Simulation summary

With HSE06 ΔSCF on r2SCAN+rVV10 geometries, we obtain for an S atom (in SH; bonded to H, and to Al of the surface; accepting an H bond from O) of reacted H2S (split into SH (on Al) and H (on O)) on bare α-Al2O3 (1-102) substrate (at a coverage of 0.82/nm²) (remark: not checked against measurements; other products may be lower) a core-level S 2p3/2 binding-energy shift (relative to S bonded to 2 H in gaseous H2S) of -3.19 eV.
Calculations on an S atom (in F3S; bonded to 3 F, and to O of the surface) of reacted SF4 (split into F3S (on Hf and O) and F (on Hf)) on bare m-HfO2(-111) surface (at a coverage of 0.76/nm²) with PBEsol ΔSCF on r2SCAN+rVV10 geometries (remark: not checked against measurements; other products may be lower; less sure, as electrons probably drifted into a level that the hole pulls down) yield a core-level S 2p3/2 binding-energy shift (relative to S bonded to 4 F in gaseous SF4) of -2.82 eV.